When ZnGeN$_2$ (zinc germanium nitride) (space group I$\bar{4}$2d, #122) is calculated with DFT-PBEsol, the a-axis lattice constant is 4.543 Å and the lattice parameter c is 8.765 Å.

When the $\mathrm{S_{Te}}$ defect in a sheet of ScTeI (sublattice concentration 1/12) is calculated with DFT-HSE06, the theoretical largest E$_g$ near the Fermi energy is 1.688 eV and the theoretical gap between the highest occupied and lowest unoccupied levels is 1.688 eV.

When the $\mathrm{S_{Se}}$ defect (next to 2 Pt and 1 Sn) in SnPtSe$_4$ (space group C2/m, #12) (sublattice concentration 1/24) is calculated with r2SCAN+D3(BJ)-ATM (remark: doubtful: the reference from which the result counts may be unsound), the substitutional energy is -0.1 eV.

When the (100) surface of Ta2WTiC4 (space group I-4m2) (6.6 Å film) is calculated with DFT-r2SCAN, the density of states within about 0.2 eV of the Fermi energy is 0.424 states/eV per atom.

When LaPd4Al (space group Cmmm) is calculated with r2SCAN+SOC, the density of states within about 0.4 eV of the Fermi energy is 0.340 states/eV per atom.

We ran DFT-r2SCAN on the $\mathrm{Ba_{Cs}}$ defect (next to 2 Br, 3 Cl and 1 H) in Cs$_4$HCl$_2$Br (space group P2/m, #10) (sublattice concentration 1/16) and found that its a-axis lattice constant is 8.573 Å, its b-axis length is 4.885 Å, its lattice parameter c is 8.616 Å, its ⟨d⟩ from the doped site to its 6 NNs is 3.094 Å and its volume change per atom is -1.142 %.

When a (100) slab of Fr$_2$AgAuCl$_6$ (space group I4/mmm, #139) (14.5 Å thick layer) is calculated with DFT-HSE06, the surface formation energy is 0.1 J m-2.

When bixbyite yttrium(III) oxide is calculated with DFT-HSE06 (remark: doubtful: it includes the strain energy of another functional's geometry), the E$_{form}$ is -3.7 eV/atom. Measurements on it find a formation enthalpy of -1905.3 kJ/mol (298 K).